Computed values

Task: estimate the DFT (r2SCAN) result for c-BN(001) with a Zr3Cu4Si2 overlayer.
Answer: energy per unit interface area 3.92 J m⁻²

Task: estimate the DFT (r2SCAN) result for Ge(111) with a ScIn3 overlayer.
Answer: energy per unit interface area 0.44 J m⁻²